| crystal | system | theory | nearest-neighbor Zn-Ir distance (shortest) [angstrom] | Bader charge of the Zn solute [e] | normal expansion relative to the clean grain boundary [angstrom] |
|---|---|---|---|---|---|
| Zn-decorated Σ5 (210)[001] symmetric tilt GB in face-centred cubic Ir | dopant on Ir site, 6.05 dopant atoms/nm² | r²SCAN | 2.39 | 0.58 | -0.16 |